DFT results

DFT-PBEsol gives barium calcium zirconium oxide (BaCaZr2O6) in Amm2 a total energy with respect to the P4/mmm structure (form 1) of -25.18 meV per atom.